First-principles data

SrF$_2$ (bulk) (Fm-3m), etch reaction SrF2(s) + pyridine(g) → SrF2(py)(g) (py = pyridine)
functional: ωB97M-V//r²SCAN+rVV10
remark: only r2SCAN+rVV10 has a lab check's verdict
overall reaction energy per atom removed: 3.67 eV